a Ge dangling bond (backed by two Si and one Ge) near the interface of SiO2 on relaxed Si0.5Ge0.5(001), 0.5 Å into the Si0.5Ge0.5 from interface 2, total charge +1, reaction: Ge-H → bare Ge + H in a nearby bond by DFT (r2SCAN) (remark: one path at one site in one model; the products have a lower arrangement; only H's modes are counted; the same calculation in HSE06 missed its lab check) -> ZPE(TS) − ZPE(initial state), H isotope -0.056 eV, ΔE_ZPE‡ (forward, D) -0.039 eV, zero-point vibrational energy correction to the reverse activation barrier, ordinary hydrogen (¹H) -0.071 eV, zero-point shift of the backward barrier, ²H -0.050 eV, zero-point energy correction to the reaction energy, with hydrogen 0.015 eV, zero-point energy contribution to ΔE of reaction, with deuterium 0.011 eV
HfZrO4 (hafnium zirconium oxide) [Pc, #7], Al_Hf-Ta_Hf pair, polar orthorhombic phase, Hf and Zr in alternate (001) planes, charge +1, spin 1/2, about C1 symmetry, nucleus: Ta with 7 O at 1.92 to 2.28 Å, part of the defect, 4.18 Å from the atom with the most spin by DD-PBE0 on HSE06 geometries -> local spin population from Voronoi analysis 0.000 electrons
amorphous Al2O3 on (-201) β-Ga2O3, Ga atom (bonded to 3 O at 1.88 to 2.08 Å and 1 Ga at 2.61 Å; 1.5 Å from the defect's centre; 0.7 Å into the β-Ga2O3 from the interface) at an O vacancy (charge 0; 0.8 Å into the β-Ga2O3 from the interface) in a stack by HSE06 ΔSCF (remark: atoms' shifts narrowly missed their lab check; one small model of the interface; the glass has partly ordered) -> change in the same atom's Ga 2p binding energy on introducing the defect -0.88 eV
Si4O5N2 with an amorphous structure, reaction Si-O + H2 → Si-H + H-O of one molecule with one Si-O bond, at one 1.65 Å bond picked for a low transition state and for a low product, with the attacked Si bonded to 2 O and 2 N, and the leaving O to 2 Si at an angle of 91° to the bond by r2SCAN on r2SCAN+rVV10 geometries (remark: not checked against measurements; a learned potential made the glass) -> encounter complex energy relative to the infinitely separated molecule and glass 0.63 eV
polar Pca2₁ ZrO2 with cation-site Al and anion-site Cl fractions of 6.25% and 3.12% respectively, stress-free, one quasi-random Zr30Al2O62Cl2 cell, lowest unconstrained path found for polarization reversal in 32 formula units by DFT (LDA) (remark: not checked against measurements) -> transition-state energy for polarization switching, relative to the initial polar state 46.2 meV per formula unit
a-InGaZnO (In:Ga:Zn = 5:1:6), O atom (bonded to 3 In and 1 Zn; 3.22 Å from the defect) at interstitial H (charge +1; as a hydroxyl; nearest metals Zn at 2.4 Å, In at 2.5 Å, In at 2.6 Å, In at 2.7 Å and In at 3.0 Å) by LAK on r2SCAN geometries (remark: such values missed their lab check; a learned potential made the glass; the structure isn't a minimum in HSE06; the sign means little, as η is near 1) -> ¹⁷O quadrupolar coupling constant C_Q -1.93 MHz
bare (111)B face of InAs reconstructed with 2×2 periodicity, reaction AsH3(g) → AsH2* + H* (dissociative adsorption) at two atoms of one trimer (bare As and bare As), 1.92 nm² cell by rev-vdW-DF2//r2SCAN+rVV10 (remark: not checked against measurements) -> adsorption energy before reaction (negative if bound) -0.24 eV
the first transition state in the aqueous cleavage of the Si-O bond of Si(CH3)2-O in the ring Si(CH3)2O(SiH2O)3 (a cluster model of a low-k organosilicate) by acid hydrolysis with H3O⁺, 3 further explicit waters, etchant at 1 mol/L, associative path; at this point: Si-O forms and 2 H transfers by ωB97M-V/SMD//B3LYP-D4 -> WBI of the Si–O bond to the leaving group 0.43, intrinsic atomic orbital partial charge on the central silicon atom 1.64 e, leaving-oxygen IAO charge -0.87 e, WBI of the forming Si–O bond 0.26
reaction TiCpCl* → TiCl* + (Cp)* on Si/Ti-terminated C54-TiSi2(131) (axes a < b < c) by RPBE//rev-vdW-DF2 (remark: the saddle has no imaginary mode on a rigid slab; the surface itself rearranges; DFT didn't follow the whole path) -> activation energy from the adsorbed reactant 1.52 eV
initially bare GaAs(110), after adsorbing 17.7 H per nm², reaction 1/2 H2(g) → H(surface), 1.35 nm² cell by RPBE//r2SCAN+rVV10 (remark: r2SCAN+rVV10 missed its lab check on metals; a rebuilt layer, which a real surface needn't reach) -> ΔEr averaged over coverage from 0 to this value 0.21 eV, average reaction energy from 13.3 per nm² to this coverage 0.43 eV
NH2NH adsorbed on Ir(211) with an F precoverage of 12.8 nm⁻², 1.09 nm² cell by RPBE//rev-vdW-DF2 (remark: the same calculation in rev-vdW-DF2 missed its lab check on clean surfaces) -> formation energy referenced to gas-phase NH3 and H2 0.43 eV, change in adsorption energy relative to the clean surface (positive = weaker binding) -0.62 eV
the gas-phase insertion GeCl4 + GeH2 → GeH2ClGeCl3 by PW6B95-D3(BJ)//ωB97X-D3(BJ) -> ΔH of reaction at 298 K -198.9 kJ mol⁻¹